[r²SCAN shifted to the HSE06 gap] rhombohedral Li3Sc3RhO8 (R-3m): refractive index in the long-wavelength limit = 2.12, high-frequency relative permittivity = 4.49, RI at 589 nm = 1.82, optical birefringence (λ → ∞) = 0.195, birefringence Δn at 589 nm = 0.797, direct absorption edge (α = 1 μm⁻¹) = 1.83 eV
[r²SCAN+U shifted to the HSE06 gap] monoclinic La2ZnMnO6 (C2/m): refractive index in the long-wavelength limit = 2.30, high-frequency relative permittivity = 5.30, RI at 589 nm = 2.40, optical birefringence (λ → ∞) = 0.050, birefringence Δn at 589 nm = 0.055, V_d = 17
[r²SCAN+rVV10 shifted to the HSE06 gap] RbBi2Cl7 (Cmmm): refractive index in the long-wavelength limit = 2.08, high-frequency relative permittivity = 4.31, RI at 589 nm = 2.21, optical birefringence (λ → ∞) = 0.083, birefringence Δn at 589 nm = 0.173, V_d = 9.1
[r²SCAN+rVV10 shifted to the HSE06 gap] Rb2PaI5Cl (I4mm): refractive index in the long-wavelength limit = 1.83, high-frequency relative permittivity = 3.34, RI at 589 nm = 1.87, optical birefringence (λ → ∞) = 0.022, birefringence Δn at 589 nm = 0.024, V_d = 29
[r²SCAN shifted to the HSE06 gap] tetragonal BaZnCm2S5 (I4/mcm): refractive index in the long-wavelength limit = 2.58, high-frequency relative permittivity = 6.64, RI at 589 nm = 2.76, optical birefringence (λ → ∞) = 0.039, birefringence Δn at 589 nm = 0.069, direct absorption edge (α = 1 μm⁻¹) = 2.70 eV
[r²SCAN+rVV10 shifted to the HSE06 gap] rhombohedral SrCaY4S8 (R3m): refractive index in the long-wavelength limit = 2.17, high-frequency relative permittivity = 4.72, RI at 589 nm = 2.27, optical birefringence (λ → ∞) = 0.034, birefringence Δn at 589 nm = 0.041, V_d = 16
[r²SCAN+rVV10 shifted to the HSE06 gap] cubic RbAg3ZrS4 (P-43m): refractive index in the long-wavelength limit = 2.18, high-frequency relative permittivity = 4.74, RI at 589 nm = 2.29, direct absorption edge (α = 1 μm⁻¹) = 3.14 eV, computed E_onset − E_g = 0.75 eV, direct absorption edge (α = 10 μm⁻¹) = 4.07 eV
[r²SCAN+rVV10 shifted to the HSE06 gap] monoclinic ordered SrTe0.75Se0.25 (P2/c): refractive index in the long-wavelength limit = 2.30, high-frequency relative permittivity = 5.29, RI at 589 nm = 2.46, optical birefringence (λ → ∞) = 0.002, birefringence Δn at 589 nm = 0.001, direct absorption edge (α = 1 μm⁻¹) = 3.21 eV
[r²SCAN shifted to the HSE06 gap] Rb3LiPb4 (Cmcm): refractive index in the long-wavelength limit = 3.75, high-frequency relative permittivity = 14.0, RI at 589 nm = 3.64, optical birefringence (λ → ∞) = 0.550, birefringence Δn at 589 nm = 1.166, direct absorption edge (α = 1 μm⁻¹) = 0.86 eV
[r²SCAN+rVV10 shifted to the HSE06 gap] trigonal LiGaHfBr6 (P-31c): refractive index in the long-wavelength limit = 2.09, high-frequency relative permittivity = 4.39, RI at 589 nm = 2.21, optical birefringence (λ → ∞) = 0.026, birefringence Δn at 589 nm = 0.041, V_d = 11
[r²SCAN+U+rVV10 shifted to the HSE06 gap] monoclinic FrTiCl3 (C2/m): refractive index in the long-wavelength limit = 1.81, high-frequency relative permittivity = 3.29, RI at 589 nm = 1.88, optical birefringence (λ → ∞) = 0.115, birefringence Δn at 589 nm = 0.227, direct absorption edge (α = 1 μm⁻¹) = 2.70 eV
[r²SCAN+rVV10 shifted to the HSE06 gap] triclinic CsSbH2Cl8 (P-1): refractive index in the long-wavelength limit = 1.75, high-frequency relative permittivity = 3.08, RI at 589 nm = 1.79, optical birefringence (λ → ∞) = 0.051, birefringence Δn at 589 nm = 0.052, V_d = 26
[r²SCAN+U shifted to the HSE06 gap] trigonal Ba3MnNb2O9 (barium manganese niobate) (P-3m1): refractive index in the long-wavelength limit = 2.14, high-frequency relative permittivity = 4.56, RI at 589 nm = 2.20, optical birefringence (λ → ∞) = 0.021, birefringence Δn at 589 nm = 0.022, V_d = 25
[r²SCAN shifted to the HSE06 gap] cubic Sm3Ga5O12 (samarium gallium garnet) (Ia-3d) (remark: 4f levels left out): refractive index in the long-wavelength limit = 1.91, high-frequency relative permittivity = 3.65, RI at 589 nm = 1.94, V_d = 47, direct absorption edge (α = 1 μm⁻¹) = 5.11 eV, computed E_onset − E_g = 0.01 eV
[r²SCAN+rVV10 shifted to the HSE06 gap] monoclinic C8H8N2S2 (P21/c): refractive index in the long-wavelength limit = 1.97, high-frequency relative permittivity = 3.87, RI at 589 nm = 2.07, optical birefringence (λ → ∞) = 0.446, birefringence Δn at 589 nm = 0.535, V_d = 12
[r²SCAN+rVV10 shifted to the HSE06 gap] rhombohedral AgBi2US6 (R3): refractive index in the long-wavelength limit = 2.99, high-frequency relative permittivity = 8.92, RI at 589 nm = 3.40, optical birefringence (λ → ∞) = 0.075, birefringence Δn at 589 nm = 0.101, direct absorption edge (α = 1 μm⁻¹) = 2.47 eV